Calculated properties

Si dangling bond (backed by two C and one N) with an added F near the nitrided SiO₂/4H-SiC(112̄0) interface, distance 0.7 Å from interface 2 into 4H-SiC | HSE06 (remark: one site in one model; shallow levels aren't counted; a lower structure may be missing) | stable net charge throughout the forbidden gap of the 4H polytype of SiC: 0.00 e